At the B3LYP level, C15 Al2Yb shows an energy of formation of -0.4 eV per atom. According to rVV10, rock-salt LaSb has a lattice constant a of 6.591 Å. Experimentally, it has a = 6.488 Å (NaCl type). According to DFT-LDA, KH3Se2O6 (space group Pbcn) has a lattice constant a of 15.510 Å, a lattice constant b of 5.948 Å and a lattice constant c of 6.087 Å. According to GGA-PBEsol, orthorhombic CoP has an energy of formation of -0.7 eV per atom. Experiment gives it a formation enthalpy of -34 kcal/mol (298 K).